Simulation summary

At the r²SCAN+rVV10 level, alpha-tin monosulfide shows a mean Bader basin volume (Sn) of 22.7 Å³ and a mean Bader basin volume (S) of 26.4 Å³.
According to r²SCAN+rVV10, YSn2Te4 [Cmcm] has a computed band gap with spin-orbit coupling of 0.00 eV.
At the r2SCAN level, monoclinic Ba4Cu11S2Te8 [Pm] shows a mean Bader charge (Ba) of 1.41 e, a mean Bader charge (Cu) of 0.20 e, a mean Bader charge (Te) of -0.67 e and a mean Bader charge (S) of -1.26 e.
At the r²SCAN+rVV10 level, monoclinic C7H7BrO [P21] shows a shear modulus of 5.6 GPa, a Young's modulus of 14.6 GPa, a Poisson ratio of 0.31, a density of 1.85 g/cm³, a hydrostatic bulk modulus of 12.6 GPa and a universal anisotropy index of 2.1.
At the r2SCAN level, orthorhombic AgCu3 [Pmma] shows a colour CIELAB (L*) of 86, a colour CIELAB (a*) of 2, a colour CIELAB (b*) of 10 and a colour CIELAB (C*) of 10.
According to r2SCAN, tetragonal In3Rh4Y [P4/mmm] has an electrons per atom (filled shells, Y 4d) of 2.1, a band centre from the Fermi level (filled shells, Y 4d) of -3.07 eV, an electrons per atom (filled shells, Rh 4d) of 8.5, a band centre from the Fermi level (filled shells, Rh 4d) of -2.49 eV, an electrons per atom (filled shells, In 5s) of 1.0 and a band centre from the Fermi level (filled shells, In 5s) of -6.77 eV.
At the r2SCAN level, tetragonal Mg2PdPt [I4/mmm] shows a states at the Fermi level per eV per atom of its element (Pd 4d) of 0.12 and a states at the Fermi level per eV per atom of its element (Pt 5d) of 0.10.
At the r2SCAN level, tetragonal Ru3Ta2Y [P4/mmm] shows a plasma frequency of 2.64 eV, a rms Fermi velocity of 3.96 ×10⁵ m/s, a resistivity times mean free path of 33.7 ×10⁻¹⁶ Ω m², a lowest plasma frequency of 1.46 eV, a highest plasma frequency of 3.06 eV and a resistivity times mean free path along best axis of 24.9 ×10⁻¹⁶ Ω m².